Calculations on PaAt₄ (space group #12) with HSE06 yield a theoretical Eg^dir of 2.60 eV.

Calculations on orthorhombic strontium digermanide with r2SCAN yield a theoretical Eg^dir of 0.86 eV.

Calculations on HfHTeBr (space group #160) with HSE06 yield a theoretical Eg^dir of 2.52 eV, a theoretical band gap with SOC of 1.87 eV and a theoretical smallest same-k valence-to-conduction gap with SOC of 2.34 eV.

With HSE06, we obtain for the gold oxide AuO (space group #12) a theoretical Eg^dir of 1.35 eV, a theoretical band gap with SOC of 0.74 eV and a theoretical smallest same-k valence-to-conduction gap with SOC of 1.34 eV.